Calculated properties

crystal	space group	system	method	remark	result
unsupported (001) nanosheet comprising 2 cationic layers of t-ZrO2 (P42/nmc)	-	indexed on a 3.6 × 3.6 × 5.2 Å cell, with 2 H2O taken up on each face per 26 Å² cell	r2SCAN+rVV10	not checked against measurements; it may have no barrier to the lower form; only metastable	magnitude of the cation off-centring relative to the anions, parallel to the surface, at the centre of the film 0.032 Å; magnitude of the out-of-plane cation–anion polar displacement at the film center 0.007 Å
MgO	-	complex of an Al-on-Mg substitution and a Ga-on-Mg substitution (AlMg–GaMg), charge 0, atom: Ga with 6 O at 2.28 to 2.34 Å and 5 Mg at 2.93 to 2.95 Å, part of the defect	PBEsol ΔSCF on r2SCAN geometries	such values missed their lab check, which had only other elements	Ga 2p core-level binding energy shift relative to substitutional Ga on the Mg site in charge state +1 -2.16 eV
the reaction HCl* → Cl* + H* on Si-terminated TaSi2(10-12) precovered with 9.2 Cl per nm²	-	1.53 nm² cell	harmonic transition-state theory on r2SCAN+rVV10//rev-vdW-DF2	the same calculation in rev-vdW-DF2 missed its lab check on clean surfaces' barriers; the layer has a lower arrangement that the search missed; the surface itself rearranges; the layer rearranges into a higher form than its reference, and a lower one may exist; may include a further rebuilding of the surface; the layer is metastable	log10 of the reactive uptake coefficient at 300 °C, excluding site blocking by the layer -11.4
beta-Si3N4	#176	complex of a C-on-Si substitution and a Mg-on-Si substitution (CSi–MgSi), charge -1, spin 1/2, about C1 symmetry, nucleus: N with 2 Si at 1.68 Å and 1 Mg at 1.97 Å, 2.59 Å from the atom with the most spin	DFT-HSE06	-	p-orbital spin population in the atom's PAW sphere 0.173 electrons
a Ga vacancy near the interface of pseudomorphic Al0.25Ga0.75N on GaN(0001)	-	3.5 Å into the Al0.25Ga0.75N from interface 2, the N face, (000-1), of GaN against Al0.25Ga0.75N, at a site bonded to 4 N	DFT-HSE06	one site in one model; the defect moves or rebonds away from this site; includes a wider rearrangement of the stack; this method missed its lab check	trap energy ET − EV for the +4/+3 transition, with respect to the GaN valence band 0.00 eV; E_CBM(GaN) − ε(+4/+3) 3.21 eV; trap energy ET − EV for the +4/+3 transition, with respect to the Al0.25Ga0.75N valence band 0.25 eV; E_CBM(Al0.25Ga0.75N) − ε(+4/+3) 3.47 eV; trap energy ET − EV for the +3/0 transition, with respect to the GaN valence band 0.69 eV; E_CBM(GaN) − ε(+3/0) 2.52 eV
wurtzite GaN with Mg on 25% of the cation sites and Sn on 25% of the cation sites	-	stress-free, one quasi-random Ga24Mg12Sn12N48 cell, uniform polarization reversal through the layered hexagonal structure	DFT-r2SCAN	the same calculation in r2SCAN+rVV10 missed its lab check; real films switch at far lower fields	intrinsic coercive field from the maximum slope of the switching path, forward 28.9 MV/cm; homogeneous-switching coercive field from the path's steepest slope, backward 27.5 MV/cm
H interstitial near the o-Hf0.5Zr0.5O2(100)/a-Al2O3 interface	-	1.4 Å into the amorphous Al2O3 from interface 1, bonded to 1 O at charge +1, bonded to 1 Hf + 1 Zr at charge -1	TASK	one site in one model; shallow levels aren't counted; its depth differs with its charge	favoured charge state with the Fermi level at the valence band edge of orthorhombic Hf0.5Zr0.5O2 1 e; favored charge state at EF = EC of orthorhombic Hf0.5Zr0.5O2 -1 e
hexagonal BN	-	complex of a Mg-on-B substitution and a Mg-on-B substitution (MgB–MgB), at the measured lattice, charge -2	DFT-r2SCAN	-	q_Bader(N) for one atom 2.8 Å from the defect center -2.20 e; 2-atom average of the B net atomic charge (Bader) at 2.8 Å from the defect center 2.21 e; q_Bader(N) for one atom 2.9 Å from the defect center -2.24 e; 2-atom average of the N net atomic charge (Bader) at 3.1 Å from the defect center -2.21 e; q_Bader(B) for one atom 3.3 Å from the defect center 2.19 e; q_Bader(B) for one atom 3.4 Å from the defect center 2.20 e